DFT results

Crystal  Symmetry  Case  experiment  Method  Remark  Result
Ti2RuO5  Pmn21  -  -  r2SCAN+U  -  density ρ 5.34 g cm⁻³; energy above the lowest-energy combination of other phases 64 meV per atom; N(EF) 0.12 per eV per atom
monoclinic silver manganese iron oxide (AgMnFeO₄)  P2/m, no. 10  -  -  r2SCAN+U  -  shear elastic modulus 30 GPa; E 80 GPa
orthorhombic intermetallic CaNdCo₃  Cmc2₁, no. 36  -  -  r2SCAN  4f moments left out  magnetic moment per atom 0.00 μ_B/atom
Ba2ZnIrO6  R-3m  -  -  r2SCAN  -  E(lowest collinear) − E(spin spiral) 2.2 meV per magnetic atom; magnitude of the spin-spiral wave vector q 221 ° per nm; modulation period of the spiral spin structure 16 Å; spin-spiral turn angle between the closest neighbors that turn, measured from collinear alignment 64 °
tetragonal titanium manganese aluminum silicide (Ti₂Mn₄AlSi)  P4/mmm, no. 123  (0 0 1) slab  -  r2SCAN  -  surface energy per unit area 1.66 J m⁻²
VCrCo2Si2  Pmn21  -  -  r2SCAN  -  density ρ 6.38 g cm⁻³; energy above the lowest-energy combination of other phases 9 meV per atom; cohesive energy (E_coh) 4.94 eV per atom; N(EF) 0.57 per eV per atom
rhombohedral Cd₂AlAsS₂  R3m, no. 160  -  -  r2SCAN+rVV10  -  magnetic moment per atom 0.00 μ_B/atom
orthorhombic strontium titanium niobium nitride (SrTiNb₂N₅)  Cmcm, no. 63  -  -  r2SCAN+rVV10  -  magnetic moment per atom 0.00 μ_B/atom
cubic perovskite SrCrO₃  Pm3̄m, no. 221  double counting: following, bands: r2scan, kelvin: 600  -  r2SCAN+DMFT at 600 K  -  smaller of the magnetic-ion shares of the valence and conduction band edge states in DMFT, taken as 0 when no gap exists or a wide band sets it 0.00 %
rhombohedral Pb₂PoS  R3̄m, no. 166  -  -  r2SCAN+rVV10  -  shear elastic modulus 27 GPa; E 69 GPa
trigonal ScZr₈Co₉Ni₃Sn₉  P31m, no. 157  double counting: fixed, bands: r2scan, kelvin: 600  -  r2SCAN+DMFT at 600 K with a fixed double counting, paramagnetic  -  PM-state E_gap (DMFT) 0.0 eV; maximum persistent local magnetic moment along one axis in the paramagnetic state (DMFT) 0.57 μB; largest single-axis instantaneous local moment from dynamical mean-field theory 1.45 μB
orthorhombic Sr₂MoOS₃  Immm, no. 71  -  -  r2SCAN  -  magnetic moment per atom 0.00 μ_B/atom
tetragonal BaSrCa₂Re₄O₁₂  P4₂mc, no. 105  -  -  HSE06  -  average volume per atom 12.3 Å^3/atom
tetragonal strontium nickel oxide (Sr₂NiO₄)  I4/mmm, no. 139  -  -  r2SCAN  -  density ρ 5.57 g cm⁻³; energy above the lowest-energy combination of other phases 56 meV per atom; cohesive energy (E_coh) 4.99 eV per atom; N(EF) 0.63 per eV per atom
tetragonal tantalum tungsten oxide (TaWO₄)  I4₁md, no. 109  (1 1 0) slab  -  r2SCAN  -  E_vac − EF 4.83 eV
CsMgBe3F9  P-6c2  -  -  HSE06  -  calculated E_gap 9.53 eV
SrCaFe2As3P  Pm  -  -  r2SCAN  -  site magnetic moment (max.) 2.76 μB; Js 0.00 T; modulus of the electron spin polarization P(EF) 0.00 %; ferromagnetic stabilization energy relative to the lowest competing magnetic order -273 meV per magnetic atom
hexagonal Ti₃H₂Se₃  P6̄2m, no. 189  -  -  r2SCAN  -  calculated E_gap 0.00 eV
rhombohedral copper chromium vanadium sulfide (CuCr₄VS₈)  R3m, no. 160  -  -  r2SCAN  -  formation enthalpy -0.97 eV per atom
Cs15Bi(PO4)4Se4  P1  (121) surface  -  r2SCAN  -  surface energy per unit area 0.19 J m⁻²
monoclinic ruthenium silicide (Ru₆Si)  P2₁/m, no. 11  -  -  r2SCAN  -  average volume per atom 13.3 Å^3/atom
orthorhombic CaRuSb₂Te₆  Pmc2₁, no. 26  -  -  r2SCAN  -  density ρ 6.22 g cm⁻³; energy above the lowest-energy combination of other phases 86 meV per atom; cohesive energy (E_coh) 3.19 eV per atom; N(EF) 0.05 per eV per atom
FeRhGa2  I4/mmm  -  -  r2SCAN  -  shear elastic modulus 60 GPa; E 161 GPa
orthorhombic AgSc₂O₂(PO₄)  Pna2₁, no. 33  -  -  r2SCAN+rVV10  -  calculated E_gap 2.72 eV
triclinic aluminum hafnium oxide (AlHf₂O₃)  P1̄, no. 2  -  -  r2SCAN  -  average volume per atom 13.2 Å^3/atom
monoclinic scandium tungsten germanide (ScW₂Ge)  C2/m, no. 12  -  -  r2SCAN  -  density ρ 11.39 g cm⁻³; energy above the lowest-energy combination of other phases 70 meV per atom; cohesive energy (E_coh) 6.34 eV per atom; N(EF) 0.46 per eV per atom
triclinic barium nickel titanium oxide (BaNi₂TiO₆)  P1̄, no. 2  -  -  r2SCAN+U  -  average volume per atom 11.4 Å^3/atom
KP  P212121  (101) surface  -  r2SCAN+rVV10  -  surface energy per unit area 0.33 J m⁻²
trigonal chromium iron germanide (CrFeGe)  P3̄m1, no. 164  -  -  r2SCAN  -  formation enthalpy 0.02 eV per atom
monoclinic strontium indium fluoride (Sr₂InF₇)  P2₁/c, no. 14  -  -  r2SCAN  -  density ρ 5.04 g cm⁻³; cohesive energy (E_coh) 4.92 eV per atom
triclinic Be₂Al₄GeSiN₈  P1, no. 1  -  -  G0W0 from r2SCAN (with r2SCAN's spin-orbit coupling added)  -  calculated direct bandgap Eg,dir (G0W0 with SOC) 6.53 eV; smallest vertical gap minus band gap by single-shot GW including spin-orbit effects 0.00 eV
tetragonal vanadium molybdenum oxide (VMoO₅)  P4/n, no. 85  -  optical gap = 0.9 eV (direct allowed extrapolation, lower of two edges, photoacoustic spectroscopy)  HSE06  -  calculated direct gap Eg^dir 3.09 eV